First-principles data

DFT (r2SCAN) predicts that BaRuH8 [I-4m2] has a ΔHf of -0.33 eV atom⁻¹.
r2SCAN+rVV10 gives SnPtZr [F4̄3m] a ΔHf of -1.15 eV atom⁻¹.